Within PBEsol, AlB2N2P [P3m1] (remark: doubtful) is found to have a mean electronic dielectric constant ε_∞ of 6.765 and a long-wavelength refractive index n_∞ averaged over polarisation directions of 2.601.
Within PBE, zirconium nitride fluoride [F-43m] (-1% uniaxial deformation along [001]) is found to have a mean electronic dielectric constant ε_∞ of 6.736.
orthorhombic silver aluminate ((010) in-plane biaxial strain of +1.2%) was studied in PBEsol (remark: doubtful), where its mean electronic dielectric constant ε_∞ equals 4.473 and its long-wavelength refractive index n_∞ averaged over polarisation directions equals 2.115.
Within PBE, GaY2N3 [P3m1] (remark: doubtful) is found to have a mean electronic dielectric constant ε_∞ of 7.252.
Experiment gives AlAs (F-43m) an electronic permittivity of 8.16 (300 K). zinc-blende aluminum arsenide [F-43m] was studied in PBEsol, where its mean electronic dielectric constant ε_∞ equals 9.570.
thallium tetrafluoroaluminate [P4/mmm] (+3% uniaxial deformation along [001]) was studied in PBEsol, where its mean electronic dielectric constant ε_∞ equals 2.809.
Experimentally, unstrained Ag2SO4 (Fddd) has a refractive index of 1.758. Within PBE, Ag2SO4 [Fddd] (on the lattice of Na2SO4) is found to have a mean electronic dielectric constant ε_∞ of 3.762 and a long-wavelength refractive index n_∞ averaged over polarisation directions of 1.940.
Within PBEsol, CdZn3Te4 [Cm] (remark: doubtful) is found to have a mean electronic dielectric constant ε_∞ of 8.851 and a long-wavelength refractive index n_∞ averaged over polarisation directions of 2.975.